Simulation summary

With HSE06+D3(BJ), we obtain for neutral V_Se (site 7 of 7) in In4Ga4Se7Te (P1, #1) (32-atom cell) a theoretical maximum gap around the Fermi energy of 0.885 eV and a theoretical HOMO-LUMO gap of 0.885 eV.

With r2SCAN+D3(BJ), we obtain for Y4O (Pm-3m) a density of states N(E) averaged over approximately EF ± 0.4 eV of 1.156 states/eV per atom.

Calculations on a (010)-oriented surface of Ca2PtP (Amm2, #38) (8.6 Å film) with HSE06 yield a theoretical electronic band gap of 0.00 eV.

Calculations on neutral V_Pt (site 2 of 2) in TiSnPt2S8 (P3m1, #156) (36-atom cell) with PBEsol0 yield a total spin moment per cell of 2 μ_B and a maximum local spin moment of 0.394 μ_B.